Crystal, Space group, System, Theory, Remark, Result
isolated neutral Fe–Cu atom pair, -, lowest unrestricted SCF solution located, scalar-relativistic r²SCAN, -, mean-square total spin ⟨S²⟩ at a distance of 0.6 Å 3.75; mean-square total spin ⟨S²⟩ at a distance of 0.7 Å 3.75; mean-square total spin ⟨S²⟩ at a distance of 0.8 Å 3.75; mean-square total spin ⟨S²⟩ at a distance of 0.9 Å 3.75; mean-square total spin ⟨S²⟩ at a distance of 1 Å 3.76; mean-square total spin ⟨S²⟩ at a distance of 1.1 Å 3.76
gas-phase ion-pair formation e⁻ + Ir(hfac) → Ir⁺ + hfac⁻ + e⁻, -, hfac: hexafluoroacetylacetonato, PBE0-D3(BJ)//ωB97X-D3(BJ), "not checked against measurements; includes a large, rough spin-orbit shift; a ground state's spin is unsure", thermochemical threshold at 0 K 8.32 eV
amorphous InGaZnO4 (cooled at 3 K/ps), -, "14 O atoms (those within 4 Å of the defect) at an O vacancy holding one H (charge -1; as H on metal; the missing O was bonded to 2 In and 1 Ga; nearest metals Ga at 1.5 Å, In at 1.8 Å, In at 2.3 Å, Zn at 3.1 Å and Zn at 3.2 Å)", r²SCAN, "not checked against measurements; a learned potential made the glass; it may ionize in a larger cell; metals trap two of the electrons, and in HSE06 such forms are almost never as stable as charge +1; without the cell's charged background, about 0.2 eV higher per unit of positive charge", average initial-state O 1s BE shift vs. the same atoms in the defect-free cell -0.21 eV
the reaction RhF* + H* → Rh* + HF* on Si-terminated MnP-type RhSi(011) (axes b < a < c), -, -, RPBE//rev-vdW-DF2, "a bond is so stretched that an adsorbate may be little more than its pieces; the saddle is only one stage's, and another may be higher; the barrier may be far too high, as the path may not begin at the reactant's lowest pose; the path may not begin at the reactant's pose; DFT didn't follow the whole path", reaction barrier referenced to the separately adsorbed reactants 1.31 eV
t-KNbO3(001) (space group P4mm) between Ni-terminated NiAl(001) electrodes in short circuit, -, "film: 17 cation layers, termination: KO, electrodes: NiAl (CsCl prototype) strained to the film, model: abrupt single-domain, layer order: interface to interface in the direction of P", r²SCAN+rVV10, not checked against measurements, g(E_F) for cation layer 1 0.012 per eV per cation; g(E_F) for cation layer 2 0.018 per eV per cation; g(E_F) for cation layer 3 0.00061 per eV per cation; g(E_F) for cation layer 4 0.0015 per eV per cation; g(E_F) for cation layer 5 1.9e-05 per eV per cation; g(E_F) for cation layer 6 0.00016 per eV per cation
TiSi, Pnma, "(011) surface, outer planes as cut: Si2/Ti2/Ti2/Si2 at depths of 0.0/0.8/1.5/2.3 Å, axes: 6.5 × 3.6 × 5.0 Å", r²SCAN+rVV10//rev-vdW-DF2, not checked against measurements, work function φ 4.64 eV
a free-standing (111) film of 2 cation layers cut from polar orthorhombic (Pca21) Hf0.5Zr0.5O2, -, "polar axis c, Hf and Zr in alternate planes, bare", r²SCAN+rVV10, not checked against measurements, "projection of the mid-slab polar displacement onto its bulk direction, normalized by the bulk magnitude 66 %; size of the in-plane polar shift between the cation and anion sublattices in the middle of the film 0.213 Å; u_cation − u_anion at the slab center, projected on the normal pointing to the positive face 0.022 Å"
α-cristobalite SiO2(101) with 4.9 Q³ silanols per nm², -, "ordered monolayer of the silanetriol C12H28O3Si (O-H* + R-Si(OH)3 → O-Si(OH)2R* + H2O, R = dodecyl)", r²SCAN+rVV10 on rev-vdW-DF2 geometries, this kind of calculation missed its lab check; the silanes aren't cross-linked, "surface density that minimises the energy per molecule, of the two values 2.45 and 4.9 4.90 molecules/nm²"
Pd2Al3, P-3m1, Pd-Al divacancy, r²SCAN + transition-state theory with r²SCAN vibrations, "this method missed its lab check on diffusion in compounds; a lower path may exist; an unusually large prefactor, for which the harmonic approximation is untested", "lg D of the defect itself, ⊥ c, 300 °C, D in cm² s⁻¹ -12.5"
[Pt(OH)4(H2O)2](aq) + H⁺(aq) + Cl⁻(aq) = [PtCl(OH)3(H2O)2](aq) + H2O, -, -, PBE0-D3(BJ)/SMD//B3LYP-D4 with no outer waters and a literature proton hydration energy, "not checked against measurements, and ωB97M-V/SMD's mean absolute error on binding constants is 8.1 log units", base-10 logarithm of the equilibrium constant at 25 °C 16.2
a-InGaZnO (In:Ga:Zn = 1:2:1), -, "O atom (bonded to 2 In and 1 Ga; 3.89 Å from the defect) at interstitial H (charge -1; as a hydroxyl; nearest metals Zn at 2.3 Å, Zn at 2.4 Å, Ga at 2.5 Å, In at 2.7 Å and In at 3.0 Å)", HSE06 on r²SCAN geometries, "such values missed their lab check; a learned potential made the glass; metals trap two of the electrons, and in HSE06 such forms are almost never as stable as charge +1", ¹⁷O quadrupole coupling constant (C_Q) 4.08 MHz
gas-phase reaction RuCl4 → RuCl3 + Cl, -, -, a collision-limit estimate on ωB97M-V//PBE0-D3(BJ) with Lindemann falloff, not checked against measurements; a ground state's spin is unsure; the products need a change of spin, "common logarithm of an upper bound to k in s⁻¹ at 300 °C, N2 bath gas at 100 Pa -6.2"
"Si(100)-(2×1), with one OH and one H on each dimer, and every OH on the same side of the row", -, "O atom (in C5H2F6O2; bonded to H and C; accepting an H bond from O, donating an H bond to O) of reacted hexafluoroacetylacetone (enol) (inserted into a surface Si-Si bond), coverage 0.85 per nm²", r²SCAN+rVV10, other products may be lower, internuclear distance of the oxygen-hydrogen bond 0.98 Å; internuclear distance of the oxygen-carbon bond 1.35 Å; r(H···A) as hydrogen-bond acceptor from O–H 1.90 Å; H···acceptor distance of the hydrogen bond donated to O 1.80 Å; height above the topmost non-hydrogen atom of the adsorbate-free surface 1.7 Å
the gas-phase reaction Hf(OMe)4 + HF → HfF(OMe)3 + MeOH, -, -, ωB97M(2)//PBE0-D3(BJ), not checked against measurements, enthalpy change of the reaction at 298 K -45.5 kJ/mol
thiophene adsorbed on bare Cu(111), -, "non-dissociative adsorption, θ = 1.14 nm⁻²", r²SCAN+rVV10, -, "Q_Bader(adsorbate), net 0.04 e; work function shift upon adsorption -1.04 eV"
CH3I on Mo(321), -, -, optB88-vdW//rev-vdW-DF2, the same calculation in rev-vdW-DF2 missed its lab check, "E_ad (negative = bound) -1.31 eV; formation energy taking CH4(g), HI(g) and H2(g) as reference states -0.68 eV"
zircon (ZrSiO4), -, point defect Ir_Zr, DD-RSH-CAM, -, "r_min(Ir–O), charge state q = +2 1.92 Å; off-center distance of the Ir dopant, charge state +2 0.24 Å; r_min(Ir–O), charge state q = +1 2.00 Å; off-center distance of the Ir dopant, charge state +1 0.24 Å; r_min(Ir–O), charge state q = 0 1.95 Å; off-center distance of the Ir dopant, charge state 0 0.50 Å"
bcc/hcp Ta(110)/Ru(0001) heterointerface, -, "stack given from the bottom upwards, 9:11 matched surface cells, coherency strain up to 0.1%, azimuthal misorientation 5° between successive crystals' close-packed rows", r²SCAN, this method missed its lab check; an idealized interface, "W_adh, Ru on Ta 5.36 J/m2"
fcc-Cu(111)/hcp-Ru(0001) interface at an interfacial O coverage of 14.9 atoms nm⁻², -, "stack given from the bottom upwards, 13:12 matched surface cells, coherency strain up to 1.4%, azimuthal misorientation 16° between successive crystals' close-packed rows", LAK + Landauer transport, the same calculation in r2SCAN missed its lab check on sharp joins of pure metals; an idealized interface, "AR 3.77 fΩ m²; electron reflection coefficient R (mean), bottom Cu side incidence 80.1 %; mean reflection coefficient for electrons arriving from the top Ru layer 87.2 %; specific Landauer conductance (per unit area) 0.2216 ×10¹⁵ S/m²"
first transition state in the aqueous cleavage of the Si-O bond of SiF3-OGe(OH)3 (a cluster model of SiGe's oxide) by water, -, "3 further explicit waters, in pure water, associative path; at this point: Si-O forms", ωB97M-V/SMD//B3LYP-D4, -, Si(central)–O(leaving) Wiberg index 0.78; IAO partial charge of the central Si 2.07 e; leaving O atom charge (IAO) -0.99 e; Si-O Wiberg bond order (forming bond) 0.22
gaseous VO(NH2)2, -, name: diamidooxovanadium, ωB97X-D3(BJ), -, interatomic distance d(V-O) 1.563 Å; V–N distance (center to ligand) 1.859 Å; bond angle ∠(N–V–N) 125 °; N-V-O bond angle 118 °
fivefold-coordinated site on the α-AlF3 (01-12) surface, -, "reaction Al(C2H5)2* + F* + C2H6(g) → Al(C2H5)3* + HF(g) at a top Al atom (originally bonded to 5 F), 1.92 nm² supercell", rev-vdW-DF2//r²SCAN+rVV10, not checked against measurements; a state may be metastable, ligand-uptake reaction energy 2.38 eV
Pd13Tl9, #164, r2SCAN-optimized geometry, HSE06, -, areal ballistic conductance for transport normal to the (0001) plane 0.290 ×10¹⁵ S/m²; areal ballistic conductance for transport normal to the (10-10) plane 0.274 ×10¹⁵ S/m²; areal ballistic conductance for transport normal to the (11-20) plane 0.271 ×10¹⁵ S/m²; areal ballistic conductance for transport normal to the (10-11) plane 0.288 ×10¹⁵ S/m²
"p(2×2)-O/Ir(111) (0.25 ML, fcc hollow)", -, "surface Ir atom (bonded to 9 Ir, and to C of the adsorbate; 1.1 Å below the adsorbate-free surface's top heavy atom) beside intact adsorbed acetylacetone (enol), adsorption density 0.98 nm⁻²", r²SCAN ΔSCF on r²SCAN+rVV10 geometries, "its lab check passed, but had no case like this; a bond of the surface opens", Ir 4f7/2 core-electron binding energy (CEBE) from E_F on a scale anchored to one measured line 60.43 eV; XPS chemical shift of Ir 4f7/2 from the substrate component -0.38 eV; initial-state contribution to the substrate-referenced iridium 4f7/2 binding-energy shift -0.50 eV; ΔBE_final(Ir 4f7/2) vs. substrate peak 0.12 eV
a-InGaZnO (In:Ga:Zn = 2:1:2), -, "O atom (bonded to 2 In and 1 Zn; 2.91 Å from the defect) at interstitial H (charge -1; as H on metal; nearest metals Zn at 1.7 Å, Zn at 1.7 Å, In at 2.7 Å, In at 3.2 Å and Zn at 3.4 Å)", LAK on r²SCAN geometries, such values missed their lab check; a learned potential made the glass; usually not the lowest form at this charge, ¹⁷O quadrupole coupling constant (C_Q) -2.62 MHz
gas-phase protolysis Rh(MeCp)(chd) + HCl → Rh(chd)Cl + MeCpH, -, "MeCpH: 1-methylcyclopentadiene, chd: 1,3-cyclohexadiene", ωB97X-D3(BJ), -, "reaction entropy ΔS_r (298 K, 1 bar) 51.9 J/(mol K); vibrational zero-point term in Δ_rH 8.0 kJ/mol"
gas-phase dissociative ionization e⁻ + ZrCl3(OMe) → ZrCl3 + OCH3⁺ (rearranged) + 2 e⁻, -, -, ωB97M-V//ωB97X-D3(BJ), not checked against measurements, thermochemical threshold at 0 K 12.11 eV
gas-phase dissociative electron attachment e⁻ + Si(CH2SiMe3)(OMe)3 → Si(OMe)3 + CH2SiMe3⁻, -, -, B2GP-PLYP-D3(BJ)//ωB97X-D3(BJ), not checked against measurements, thermochemical threshold at 0 K 3.38 eV
TiSi2 (titanium disilicide), #70, "vacancy-assisted hafnium migration, replacing titanium, paired with a vacancy on the Ti sublattice, a shortest and c longest axis, rich limits from elemental solids or vacancy formation energy falling to zero, secondary compounds ignored", optB86b-vdW on r²SCAN geometries, the same calculation in r2SCAN missed its lab check; an upper bound; diffusion in real samples may be far faster, Q with thermal equilibrium vacancies (Ti-rich limit) 7.73 eV; Q with thermal equilibrium vacancies (Si-rich limit) 6.08 eV
second transition state in the aqueous oxidation of the Si-Si bond of SiH(OSiH3)2-SiH3 (a cluster model of silicon's native oxide) by H2O2, -, "3 further explicit waters, etchant at 1 mol/L, multistep oxidation; at this point: Si-O forms, Si-Si breaks, O-O breaks and H transfer", B3LYP-D4/C-PCM, -, Si–Si distance to the leaving group 2.437 Å; imaginary frequency (absolute value) 486 cm⁻¹
isolated neutral In–Hg atom pair, -, "lowest state found, head-on (180° c.m. scattering), c.m. energies", scalar-relativistic LDA, not checked against measurements, classical turning point at 1 eV 2.198 Å; classical turning point at 3 eV 2.037 Å; classical turning point at 10 eV 1.801 Å; classical turning point at 30 eV 1.557 Å; classical turning point at 100 eV 1.278 Å; classical turning point at 300 eV 1.019 Å
isolated neutral O–Zr atom pair, -, "lowest state found, head-on (180° c.m. scattering), c.m. energies", scalar-relativistic ωB97M-V, not checked against measurements, classical turning point at 1 eV 1.284 Å; classical turning point at 3 eV 1.252 Å; classical turning point at 10 eV 1.168 Å; classical turning point at 30 eV 1.028 Å; classical turning point at 100 eV 0.834 Å; classical turning point at 300 eV 0.644 Å